Calculated properties

r²SCAN run on RbBa3Bi4O12 in R32 finished: mass per unit volume = 7.80 g cm⁻³, ΔE vs. competing phases = 2 meV atom⁻¹, atomisation energy per atom = 4.33 eV/atom, DOS(E_F) = 0.10 per eV per atom
PBEsol run on ScNbB4 in #191 finished: mass per unit volume = 5.37 g cm⁻³, DOS(E_F) = 0.16 per eV per atom
r²SCAN run on Zn2Si2O3(PO4)2 in #5 finished: mass per unit volume = 2.89 g cm⁻³
r²SCAN run on LiPt2Zn in #123 finished: mass per unit volume = 14.07 g cm⁻³, ΔE vs. competing phases = 17 meV atom⁻¹, atomisation energy per atom = 4.23 eV/atom, DOS(E_F) = 0.32 per eV per atom
r²SCAN run on LiNiO2 in #14 finished: mass per unit volume = 4.86 g cm⁻³, ΔE vs. competing phases = 0 meV atom⁻¹, atomisation energy per atom = 4.53 eV/atom [measured: LiNiO2 (R-3m): density = 4.8 g/cm³]
r2SCAN+rVV10 run on LaYO2I2 in #99 finished: mass per unit volume = 5.69 g cm⁻³, ΔE vs. competing phases = 21 meV atom⁻¹, atomisation energy per atom = 5.92 eV/atom
r2SCAN+rVV10 run on 6H-RbMgCl3 in #194 finished: mass per unit volume = 2.87 g cm⁻³, ΔE vs. competing phases = -10 meV atom⁻¹, atomisation energy per atom = 3.62 eV/atom [measured: density = 2.77 g/cm³ (6H, single crystal)]
r²SCAN run on LaIrSb2 in #129 finished: mass per unit volume = 9.52 g cm⁻³, ΔE vs. competing phases = 122 meV atom⁻¹, atomisation energy per atom = 4.86 eV/atom, DOS(E_F) = 0.51 per eV per atom
r2SCAN+U+rVV10 run on CrBO3 in R-3c finished: mass per unit volume = 4.27 g cm⁻³, ΔE vs. competing phases = -52 meV atom⁻¹
r2SCAN+rVV10 run on In3AsSe2S in #160 finished: mass per unit volume = 5.41 g cm⁻³, ΔE vs. competing phases = 29 meV atom⁻¹, atomisation energy per atom = 3.36 eV/atom
r²SCAN run on SrPt4Ge4 in #87 finished: mass per unit volume = 10.84 g cm⁻³, atomisation energy per atom = 5.00 eV/atom, DOS(E_F) = 0.266 per eV per atom
r²SCAN run on LiSrN in P42/mmc finished: mass per unit volume = 3.30 g cm⁻³, ΔE vs. competing phases = -16 meV atom⁻¹
r²SCAN run on Ac2RuZn in #225 finished: mass per unit volume = 9.58 g cm⁻³, ΔE vs. competing phases = 150 meV atom⁻¹, atomisation energy per atom = 3.79 eV/atom, DOS(E_F) = 0.68 per eV per atom
r²SCAN run on monoclinic CuF2 finished: mass per unit volume = 4.90 g cm⁻³, ΔE vs. competing phases = -197 meV atom⁻¹, atomisation energy per atom = 3.72 eV/atom [measured: density = 4.85 g/cm³, cohesive energy = 3.55 eV per atom (heats of formation)]
PBE run on MnPt2 in #71 finished: mass per unit volume = 16.46 g cm⁻³, ΔE vs. competing phases = 69 meV atom⁻¹, atomisation energy per atom = 5.31 eV/atom, DOS(E_F) = 0.79 per eV per atom
r2SCAN+rVV10 run on Y4CI5 in #12 finished: mass per unit volume = 5.48 g cm⁻³, ΔE vs. competing phases = -13 meV atom⁻¹, atomisation energy per atom = 4.56 eV/atom, DOS(E_F) = 0.44 per eV per atom
r2SCAN+rVV10 run on KAuTe2 in #12 finished: mass per unit volume = 5.65 g cm⁻³, atomisation energy per atom = 2.97 eV/atom, DOS(E_F) = 0.147 per eV per atom
r2SCAN+rVV10 run on orthorhombic PdS2 in Pbca finished: mass per unit volume = 4.95 g cm⁻³, ΔE vs. competing phases = -30 meV atom⁻¹, atomisation energy per atom = 3.88 eV/atom [measured: density = 4.71 g/cm³ (orthorhombic)]
r²SCAN run on Li5Nb5W3O24 in #1 finished: mass per unit volume = 5.67 g cm⁻³, ΔE vs. competing phases = 17 meV atom⁻¹, atomisation energy per atom = 6.20 eV/atom
r2SCAN+rVV10 run on Rh2CuSb in #225 finished: mass per unit volume = 11.22 g cm⁻³, ΔE vs. competing phases = 22 meV atom⁻¹, atomisation energy per atom = 4.95 eV/atom, DOS(E_F) = 0.67 per eV per atom
r2SCAN+rVV10 run on Sr3Tl2Ge in Cmcm finished: mass per unit volume = 6.24 g cm⁻³, ΔE vs. competing phases = 25 meV atom⁻¹, atomisation energy per atom = 3.01 eV/atom, DOS(E_F) = 0.31 per eV per atom
r²SCAN run on RbAuO2 in #63 finished: mass per unit volume = 6.03 g cm⁻³, ΔE vs. competing phases = -116 meV atom⁻¹, atomisation energy per atom = 3.35 eV/atom [measured: density = 6.2 g/cm³ (KCuO2 type, X-ray diffraction)]
r2SCAN+rVV10 run on K2Sb2B2O7 in #164 finished: mass per unit volume = 4.34 g cm⁻³, ΔE vs. competing phases = 13 meV atom⁻¹, atomisation energy per atom = 5.17 eV/atom
r2SCAN+rVV10 run on MgAgBi in #216 finished: mass per unit volume = 7.73 g cm⁻³, ΔE vs. competing phases = 43 meV atom⁻¹, atomisation energy per atom = 2.64 eV/atom, DOS(E_F) = 0.17 per eV per atom
r²SCAN run on SrCuAg in Imm2 finished: mass per unit volume = 6.21 g cm⁻³, atomisation energy per atom = 2.98 eV/atom, DOS(E_F) = 0.362 per eV per atom
r2SCAN+rVV10 run on 1T-PdSe2 in P-3m1 finished: mass per unit volume = 7.36 g cm⁻³, ΔE vs. competing phases = -43 meV atom⁻¹, atomisation energy per atom = 3.61 eV/atom, DOS(E_F) = 0.39 per eV per atom [measured: PdSe2 (distorted pyrite-type orthorhombic, Pbca): density = 6.77 g/cm³]
r²SCAN run on RhIrO4 in #31 finished: mass per unit volume = 9.47 g cm⁻³, ΔE vs. competing phases = 13 meV atom⁻¹, atomisation energy per atom = 4.95 eV/atom, DOS(E_F) = 0.51 per eV per atom
r²SCAN run on Cs2GeO3 in #63 finished: mass per unit volume = 4.79 g cm⁻³, ΔE vs. competing phases = 35 meV atom⁻¹, atomisation energy per atom = 4.15 eV/atom
r²SCAN run on SrMg2As2 in P-3m1 finished: mass per unit volume = 3.80 g cm⁻³, ΔE vs. competing phases = -125 meV atom⁻¹, atomisation energy per atom = 3.35 eV/atom
r2SCAN+rVV10 run on Rb2CuAuCl6 in #139 finished: mass per unit volume = 4.18 g cm⁻³, ΔE vs. competing phases = -3 meV atom⁻¹, atomisation energy per atom = 3.11 eV/atom
r²SCAN run on Rb2SrHfO4 in Pc finished: mass per unit volume = 4.59 g cm⁻³, ΔE vs. competing phases = 66 meV atom⁻¹, atomisation energy per atom = 5.33 eV/atom
r²SCAN run on MgMn2B4 in #71 finished: mass per unit volume = 4.73 g cm⁻³, ΔE vs. competing phases = 71 meV atom⁻¹, atomisation energy per atom = 4.98 eV/atom, DOS(E_F) = 0.30 per eV per atom